Computed values

Formula	Space group	Case	experiment	Theory	Remark	Result
orthorhombic AlAs<sub>4</sub>In<sub>5</sub>P<sub>2</sub>	Pmm2	-	-	PBEsol	-	aggregate compressional wave velocity V<sub>P</sub> 4.494 km/s; polycrystalline shear wave velocity 2.445 km/s; θ<sub>D</sub> from the mean sound velocity 273.2 K
NbSiC2	P63mc	Sc substituting for Nb, 1 in 8	-	PBE	-	electronic DOS in a window of about ±0.4 eV centered on the Fermi energy 0.340 states/eV per atom
TiNbGeSi$_{3}$	C222, No. 21	-	-	PBEsol	-	V/N 14.5 Å3/atom
cubic FeO<sub>6</sub>Pb<sub>2</sub>Ta	Fm-3m	neutral point defect V<sub>Pb</sub>, supercell size: 40 atoms	-	r2SCAN	not the ground state	theoretical largest E<sub>g</sub> near the Fermi energy 0.845 eV; theoretical occupied-unoccupied gap 0.000 eV
GaSb	-	(10-10) thin film, ~8 Å thick, outermost Sb replaced by As	-	PBE	-	ionization energy 5.08 eV
orthorhombic ISSb	Pnma	point defect Te<sub>I</sub>, 1 out of 8	-	PBE+D3(BJ)	-	net spin magnetization integrated over the cell 0.998 μ_B; maximum local spin moment 0.337 μ_B
tetragonal Sb<sub>2</sub>V (101)	I4/mcm	8.4 Å thick film	-	PBEsol	-	surface formation energy 0.89 J/m²
rhombohedral AsGaILi	R3m	-	-	PBE	-	V/N 27.9 Å3/atom
monoclinic AlCu<sub>3</sub> (010)	P2<sub>1</sub>/m	8.1 Å thick film	-	EAM (force field)	-	surface formation energy 1.50 J/m²
GeSi7	R3m	P substituting for Ge, 1 in 4	-	LDA	-	lattice constant a 3.838 angstrom; length of lattice vector c 37.36 angstrom; mean dopant–neighbour distance over the 4 closest atoms 2.335 angstrom; lattice volume change on a per-atom basis -1.085 %
zinc-blende GaP	F-43m	(110) surface, 15.4 Å film	surface energy = 1.9 J/m² (zinc-blende, (110) face)	PBE	doubtful: it includes the strain energy of another functional's geometry	surface formation energy 0.76 J/m²
CdInGaO4	Imma	-	-	PBE	-	formation energy per atom -1.51 eV atom⁻¹
zinc-blende SZn (110)	F-43m	7.7 Å thick film	-	r2SCAN	-	mean distance to the closest neighbouring atom 2.272 angstrom; slab thickness between the outermost nuclei 5.996 angstrom; min. internuclear distance 2.255 angstrom
r-BN	-	2D sheet, 5 layers thick	-	LDA	doubtful	ionization energy 5.55 eV
SSeW	-	2D sheet	-	r2SCAN	doubtful	electron affinity (EA) 4.02 eV
tetragonal Al<sub>3</sub>As<sub>2</sub>Sb (100)	I-4m2	8.3 Å thick film	-	rSCAN	doubtful: it includes the strain energy of another functional's geometry	surface formation energy 0.73 J/m²